First-principles data

compound	symmetry	case	functional	remark	electron affinity χ [eV]
TiVO4	P21/m	(010) face, 11.0-Å-thick slab	LDA+U	-	4.90
K2HOBr	P21/m	(100) surface, 19.0 Å film	PBEsol+D3	-	1.18
ordered In0.8Al0.2P0.4As0.6	Cm	(010) face, 8.4-Å-thick slab	DFT (LDA)	-	4.14
ordered In0.6Ga0.2Al0.2Sb	Imm2	(100) face, 6.8-Å-thick slab	DFT (LDA)	-	4.60
BiSO3F	P21/m	(010) face, 14.2-Å-thick slab	DFT (LDA)	-	3.56
iron(II) pyrophosphate	C2/m	(010) face, 4.0-Å-thick slab	DFT (PBEsol)	-	4.23
ZrSeTe	P63mc	sheet, 3 layers	r²SCAN+D3(BJ)	-	4.96
Ge3Si2C	P3m1	(11-20) face, 3.7-Å-thick slab	GAM	-	4.06
ScBiTe3	-	2D form	r²SCAN+D3(BJ)-ATM	doubtful	4.59
Ac2SnAt2	-	2D form	DFT (PBEsol)	-	4.04
Sn2BiSbTe5	Cm	(010) face, 9.3-Å-thick slab	rSCAN	-	4.45
lithium chloride	-	(110) slab, ≈12 Å thick, Li → Ag substitution at the outermost Li sites	DFT (LDA)	-	4.41